First-principles data

compound  symmetry  system  functional  remark  result
CdPb3S5Sn  #107  -  PET-OMAD-S (machine-learned potential)  -  E_f -0.52 eV atom⁻¹
Bi3S3SbTe3  #160  uniaxial strain ε = +2% along [1-100]  PBE+D3(BJ)  -  orientationally averaged effective hole mass (harmonic average) 0.254 m0; elastic strain energy 1.907 meV atom⁻¹; axial stress under uniaxial loading (tensile positive) 1.050 GPa
Ba2H8PbSn  #99  -  PBE+D3(BJ)  -  theoretical density 5.388 g/cm³; average nearest-neighbor distance 2.260 Å; a-axis lattice constant 4.259 Å; unit-cell edge length c 10.34 Å; mean distance between the H site and its first-shell neighbors 2.357 Å
Al2CoRu  #123  in the unit cell of RuRhAl2  DFT (PBEsol)  -  average nearest-neighbor distance 2.573 Å; mean distance between the cobalt site and the 8 closest atoms 2.573 Å
ordered Sn0.5Si0.5O2  #166  -  PBE0@PBE  -  calculated minimum direct band gap 4.268 eV
ordered Ta0.5Nb0.5C  #227  -  DFT (PBE)  -  theoretical density 11.02 g/cm³; average nearest-neighbor distance 2.234 Å; a-axis lattice constant 8.955 Å
AuITe2  #51  shear strain of +4.5% between the [010] and [100] directions  DFT (LDA)  doubtful  density of states N(E) averaged over approximately E_F ± 0.2 eV 0.130 states/eV per atom
LaO6Ti2Y  #225  -  DFT (r2SCAN)  doubtful: it includes the strain energy of another functional's geometry  E_f -3.40 eV atom⁻¹
F2LiMn2N2  #8  +1% (001) biaxial strain, out-of-plane dimension fixed  DFT (PBE)  not the ground state  maximum site-projected spin moment 3.766 μ_B; elastic strain energy 1.112 meV atom⁻¹; average in-plane stress (σ_xx + σ_yy)/2 (tensile > 0) 2.009 GPa
Pt3Al  Pm-3m  +1.6% biaxial strain in the (001) plane, other dimensions held  PET-OMat-S (machine-learned potential)  -  elastic strain energy 10.52 meV atom⁻¹; average in-plane stress (σ_xx + σ_yy)/2 (tensile > 0) 6.506 GPa
HfO5W  #31  (010) in-plane biaxial strain of +1%  PBE0@PBE  -  calculated band gap 2.91 eV
CaCoCr4O8  #216  -  PET-OMat-S (machine-learned potential)  not the ground state  wavenumber of the lowest-lying optical phonon at the Brillouin zone centre (negative if imaginary) 180.7 cm^-1